Crystal & Symmetry & System & Method & Remark & Electron affinity [eV] \\
\hline
AlGaIn2N4 & P3m1, trigonal & (11-20) surface plane, 6.7-Å-thick slab & LDA & - & 4.8 \\
Ga2PSb & R3m, rhombohedral & (11-20) surface plane, 6.2-Å-thick slab & GGA-PBE & - & 4.7 \\
HfSSe & P-3m1, trigonal & free-standing 2D crystal, 1 monolayer & PBE+D3(BJ) & - & 5.0 \\
CdZnO2 & P3m1 & (11-20) surface, 6.8 Å film & HSE03 & - & 4.5 \\
NiO6Sr2W & I4/m, tetragonal & (100) surface plane, 5.6-Å-thick slab & GGA-PBE & not the ground state & 3.5 \\
In2SeS & Pm & sheet, 1 layer & HSE & - & 4.1 \\
In2CS & P3m1 & (11-20) surface, 7.6 Å film & LDA & - & 4.9 \\
OTl2 & R-3m, rhombohedral & free-standing 2D crystal, 1 monolayer & rVV10 & - & 4.0 \\